First-principles data

At the B1WC level, CoPtBr6 (space group C2/m) (spins alternating (110) planes) shows a largest spin moment on one atom of 2.553 μB.